PBEsol run on Mg4HfAg5 (P4/mmm, no. 123) (remark: without LO-TO splitting) finished: highest zone-center phonon = 236 cm⁻¹
MACE-MPA-0 (machine-learned potential) run on CaNiRuGe2 (I-4m2, no. 119) (remark: without LO-TO splitting) finished: highest zone-center phonon = 230 cm⁻¹